First-principles data

When unstrained ZnSb (Pbca) is measured, the band gap is 0.56 eV.
Task: estimate the DFT (PBEsol) result for orthorhombic ZnSb (+1% uniaxial deformation along [100]) (remark: doubtful: the gap is so narrow that the bands may be crossed or inverted).
Answer: calculated band gap 0.05 eV

Task: estimate the DFT-LDA result for gamma-MoNi3 (in the unit cell of NbNi3).
Answer: calculated band gap 0.00 eV

Task: estimate the HSE06@PBE result for Mg2Cd4Se3Te3 (space group P3m1).
Answer: calculated band gap 1.30 eV

When AlP (F-43m) is measured, the band gap is 2.4 eV (300 K).
Q: What does HSE06 hybrid DFT give for zinc-blende AlP (space group F-43m)?
A: The calculated band gap is 2.44 eV.